Simulation summary

compound & space group & case & method & bulk modulus [GPa] \\
\hline
intermetallic Zr$_{3}$Tl & No. 223 & - & r2SCAN & 103 \\
ScMgIn & P3m1 & no spin & r2SCAN & 60 \\
yttrium copper germanide Y$_{3}$Cu$_{4}$Ge$_{4}$ & No. 71 & - & r2SCAN & 106 \\
lutetium cobalt silicide Lu$_{2}$CoSi$_{3}$ & No. 191 & - & r2SCAN & 114 \\